Computed values

compound & case & theory & remark & result \\
\hline
wurtzite AlN with 16.7% Be and 16.7% Ge on the cation sublattice & fully relaxed, single Al32Be8Ge8N48 SQS, single domain & r2SCAN meta-GGA & not checked against measurements & piezoelectric constant e33 1.10 C/m²; piezoelectric constant e31 -0.40 C/m²; piezoelectric constant e15 -0.20 C/m²; piezoelectric constant e31,f of a clamped film -0.67 C/m² \\
wurtzite AlN with 12.5% Mg and 12.5% Zr on the cation sublattice & fully relaxed, single Al36Mg6Zr6N48 SQS, single domain & DFT (PBEsol) & not checked against measurements & piezoelectric constant e33 2.58 C/m²; piezoelectric constant e31 -0.78 C/m²; piezoelectric constant e15 -0.30 C/m²; piezoelectric constant e31,f of a clamped film -2.16 C/m² \\
substoichiometric polar Pca2_1 Hf0.25Zr0.75O2 with uncompensated oxygen vacancies occupying 4.69% of the O sublattice & fully relaxed (zero stress), one Zr24Hf8O61 SQS realization, single ferroelectric domain, Voigt axes 1 ∥ long lattice vector and 3 ∥ P counted from fluorite & r2SCAN+rVV10 & not checked against measurements & piezoelectric constant e33 -2.14 C/m²; piezoelectric constant e31 -1.40 C/m²; piezoelectric constant e32 -1.69 C/m²; piezoelectric constant e15 -0.21 C/m²; piezoelectric constant e24 0.68 C/m² \\
polar orthorhombic (Pca21) Hf0.5Zr0.5O2 with S on 3.12% of the anion sites & fully relaxed (zero stress), one Hf16Zr16O62S2 SQS realization, single ferroelectric domain, Voigt axes 1 ∥ long lattice vector and 3 ∥ P counted from fluorite & r2SCAN meta-GGA & not checked against measurements & piezoelectric constant e33 -1.42 C/m²; piezoelectric constant e31 -1.66 C/m²; piezoelectric constant e32 -1.71 C/m²; piezoelectric constant e15 -0.26 C/m²; piezoelectric constant e24 0.71 C/m² \\
Si-doped Pca21 HfO2, 12.5% of cation sites, with (100)-layered dopants occupying adjacent cation planes in sequence & unstressed Hf28Si4O64 supercell, single-domain, long axis labelled 1, positive 3 along the polarization relative to the fluorite parent phase & DFT-LDA & not checked against measurements & piezoelectric constant e33 -1.36 C/m²; piezoelectric constant e31 -0.95 C/m²; piezoelectric constant e32 -1.27 C/m²; piezoelectric constant e15 -0.11 C/m²; piezoelectric constant e24 0.85 C/m² \\
polar orthorhombic (Pca21) HfO2 with Nb on 12.5% of the cation sites and N on 6.25% of the anion sites & stress-free, one quasi-random Hf28Nb4O60N4 cell, single domain, axis 1 the long one and 3 along the polarization as counted from fluorite & r2SCAN+rVV10 & not checked against measurements & piezoelectric constant e33 -1.21 C/m²; piezoelectric constant e31 -1.86 C/m²; piezoelectric constant e32 -1.53 C/m²; piezoelectric constant e15 -0.37 C/m²; piezoelectric constant e24 0.68 C/m² \\
w-AlN:B with B at 16.7% of cation sites & fully relaxed, single Al40B8N48 SQS, single domain & DFT-LDA & not checked against measurements & piezoelectric constant e33 1.45 C/m²; piezoelectric constant e31 -0.58 C/m²; piezoelectric constant e15 -0.24 C/m²; piezoelectric constant e31,f of a clamped film -1.03 C/m² \\
polar orthorhombic (Pca21) Hf0.5Zr0.5O2 with Ce on 6.25% of the cation sites & (111) film at +1% biaxial strain, one quasi-random Hf15Zr15Ce2O64 cell, single domain, axis 1 the long one and 3 along the polarization as counted from fluorite & DFT (PBEsol) & not checked against measurements & piezoelectric constant e33 -1.38 C/m²; piezoelectric constant e31 -1.79 C/m²; piezoelectric constant e32 -1.61 C/m²; piezoelectric constant e15 -0.26 C/m²; piezoelectric constant e24 0.73 C/m² \\
Y- and Nb-codoped o-ZrO2 (Pca2₁), Y at 6.25% and Nb at 6.25% of the cation sublattice & biaxially strained (0%) (001) film, one Zr28Y2Nb2O64 special quasi-random supercell, monodomain state, direction 1 the long axis and direction 3 the polar axis, with P measured from fluorite & DFT (PBEsol) & not checked against measurements & piezoelectric constant e33 -1.62 C/m²; piezoelectric constant e31 -1.72 C/m²; piezoelectric constant e32 -1.83 C/m²; piezoelectric constant e15 -0.27 C/m²; piezoelectric constant e24 0.83 C/m² \\
polar orthorhombic (Pca21) ZrO2 with N on 6.25% of the anion sites and compensating vacancies on 3.12% of the O sites & stress-free, Zr32O58N4 cell, single domain, axis 1 the long one and 3 along the polarization as counted from fluorite & DFT-LDA & not checked against measurements; the polar phase is strongly distorted; a more distorted form of the stress-free polar phase is lower & piezoelectric constant e33 -0.43 C/m²; piezoelectric constant e31 0.37 C/m²; piezoelectric constant e32 -0.68 C/m²; piezoelectric constant e15 0.24 C/m²; piezoelectric constant e24 1.15 C/m² \\
w-Ga0.75Sc0.25N:La with La at 8.33% of cation sites & fully relaxed, single Ga32Sc12La4N48 SQS, single domain & DFT-LDA & not checked against measurements & piezoelectric constant e33 2.03 C/m²; piezoelectric constant e31 -0.57 C/m²; piezoelectric constant e15 -0.41 C/m²; piezoelectric constant e31,f of a clamped film -1.63 C/m² \\
polar orthorhombic (Pca21) HfO2 with Al on 3.12% of the cation sites and F on 1.56% of the anion sites & stress-free, one quasi-random Hf31AlO63F cell, single domain, axis 1 the long one and 3 along the polarization as counted from fluorite & DFT-LDA & not checked against measurements & piezoelectric constant e33 -1.48 C/m²; piezoelectric constant e31 -1.50 C/m²; piezoelectric constant e32 -1.45 C/m²; piezoelectric constant e15 -0.24 C/m²; piezoelectric constant e24 0.67 C/m² \\
wurtzite AlN with Ca on 16.7% of the cation sites and Ge on 16.7% of the cation sites & stress-free, one quasi-random Al32Ca8Ge8N48 cell, single domain & DFT-LDA & not checked against measurements & piezoelectric constant e33 1.33 C/m²; piezoelectric constant e31 -0.60 C/m²; piezoelectric constant e15 -0.40 C/m²; piezoelectric constant e31,f of a clamped film -1.10 C/m² \\
wurtzite Al0.67Sc0.33N with 4.17% Zn and 4.17% Ti on the cation sublattice & fully relaxed, single Al28Sc16Ti2Zn2N48 SQS, single domain & r2SCAN+rVV10 & not checked against measurements & piezoelectric constant e33 2.69 C/m²; piezoelectric constant e31 -0.71 C/m²; piezoelectric constant e15 -0.23 C/m²; piezoelectric constant e31,f of a clamped film -2.59 C/m² \\
w-AlN:Y with Y at 16.7% of cation sites & (0001) film, biaxial strain ε = +3%, one Al40Y8N48 quasirandom cell, no domain walls & r2SCAN meta-GGA & not checked against measurements & piezoelectric constant e33 2.27 C/m²; piezoelectric constant e31 -0.51 C/m²; piezoelectric constant e15 -0.15 C/m²; piezoelectric constant e31,f of a clamped film -1.52 C/m² \\
polar Pca2₁ orthorhombic Hf0.5Zr0.5O2 & biaxially strained (-2%) (001) film, one Hf16Zr16O64 special quasi-random supercell, monodomain state, direction 1 the long axis and direction 3 the polar axis, with P measured from fluorite & DFT-LDA & not checked against measurements & piezoelectric constant e33 -1.05 C/m²; piezoelectric constant e31 -0.71 C/m²; piezoelectric constant e32 -1.62 C/m²; piezoelectric constant e15 0.00 C/m²; piezoelectric constant e24 0.88 C/m² \\